Calculated properties

- trigonal CsRbTiF6 (P312): DFT-r2SCAN magnitude of C_Q(Rb) 21.7 MHz, highest Rb NQR frequency 10.8 MHz, Ti-site V_zz 0.52 ×10²¹ V/m², η_Q(Ti) 0.00, magnitude of C_Q(Ti) 3.13 MHz, highest Ti NQR frequency 0.671 MHz